Computed values

crystal, system, method, remark, result
the reaction H2O* + O* → 2 OH* on Ir(211) precovered with 9.1 O per nm², 1.09 nm² cell, harmonic transition-state theory on rev-vdW-DF2, "this method missed its lab check on clean surfaces' barriers; the layer rearranges into a higher form than its reference, and a lower one may exist; the layer has a lower arrangement that the search missed; the search may have missed a lower arrangement of the layer", "log10 of the forward rate constant in s⁻¹ (200 °C, per site at unit coverages) 10.9; log10 of the forward rate constant in s⁻¹ (300 °C, per site at unit coverages) 11.2; log10 of the forward rate constant in s⁻¹ (400 °C, per site at unit coverages) 11.4; log10 of the backward rate constant in s⁻¹ (300 °C, per site at unit coverages) 12.4"
cyclo[CCCH2CHCCHCHCH]* → cyclo[CCCHCHCCHCHCH]* + H* on Rh(100), -, harmonic transition-state theory on RPBE//rev-vdW-DF2, -, "log10 of the forward rate constant in s⁻¹ (200 °C) 3.1; log10 of the forward rate constant in s⁻¹ (300 °C) 4.9; log10 of the forward rate constant in s⁻¹ (400 °C) 6.1; log10 of the backward rate constant in s⁻¹ (300 °C, per site at unit coverages) 5.2"
MoF5* → MoF4* + F* on Mo(110) already carrying 10.7 × 10¹⁴ O adatoms/cm², 1.12 nm² cell, harmonic transition-state theory on RPBE//rev-vdW-DF2, "the layer rearranges into a higher form than its reference, and a lower one may exist; an adsorbed state may be short-lived; it may split as it lands; the layer has a lower arrangement that the search missed; the barrier may be too high, as the path starts above the reactants' lowest state; may be too fast, as any rise to the separated fragments isn't counted", log10 of the forward rate constant in s⁻¹ (200 °C) -0.5; log10 of the forward rate constant in s⁻¹ (300 °C) 1.7; log10 of the forward rate constant in s⁻¹ (400 °C) 3.3